Computed values

- WMnFe4 (F-43m), neutral W vacancy, 24-atom cell: DFT-r2SCAN (remark: doubtful: two programs disagree under PBEsol) net spin moment of the cell 49.64 μB
- GeSi11 (Fmm2), neutral Si vacancy (site 5 of 8), 36-atom cell: DFT-r2SCAN (remark: doubtful: the moment doesn't fit the electron count, so bands are partly filled on this k-mesh) net spin moment of the cell 0.962 μB, largest spin moment on one atom 0.227 μB
- Ba2ZnO3 (C2/c), Au substituting for Zn, 1 in 4: r2SCAN+rVV10 net spin moment of the cell 1 μB, largest spin moment on one atom 0.364 μB
- GdSI, Bi_S defect in a sheet, site fraction 1/12: optPBE-vdW (remark: doubtful: the run may have ended in a false, metastable or unconverged electronic or spin state) net spin moment of the cell 85 μB
- wurtzite zinc(II) selenide, Mn_Zn defect, site fraction 1/18: r2SCAN+rVV10 net spin moment of the cell 5 μB, largest spin moment on one atom 4.395 μB
- chalcopyrite AgAlS2 (I-42d), Mo substituting for Al, 1 in 10: r2SCAN+D3(BJ)-ATM net spin moment of the cell 1 μB, largest spin moment on one atom 0.647 μB
- beta-lead(IV) oxide (P4₂/mnm), Cu_Pb defect, site fraction 1/8: PBEsol+U (remark: doubtful) net spin moment of the cell 0.991 μB, largest spin moment on one atom 0.262 μB
- pentavanadium octasulfide (C2/m), Mg_V defect (site 1 of 3), site fraction 1/10: DFT-HSE06 (remark: doubtful) net spin moment of the cell 5.016 μB, largest spin moment on one atom 1.847 μB